Computed values

TiW2CrN2 [P4mm] / MACE-MPA-0 (machine-learned potential) (remark: without LO-TO splitting) / highest zone-center phonon 554 cm-1
Pb8Se3S3 [C2/m] / SevenNet-l3i5 (machine-learned potential) (remark: doubtful: the cell and its end members may not have kept one structure) / energy of mixing from Pb4S3 and Pb4Se3 in the R-3m structure -4.936 meV/atom